| crystal | space group | system | theory | remark | energy relative to the P21/m order with 30% unlike pairs [meV/atom] |
|---|---|---|---|---|---|
| Ti3HfSi4 | #31 | Pmn21-type order, 40% pairs of dissimilar atoms | LAK | doubtful: it includes the strain energy of another functional's geometry | -1.242 |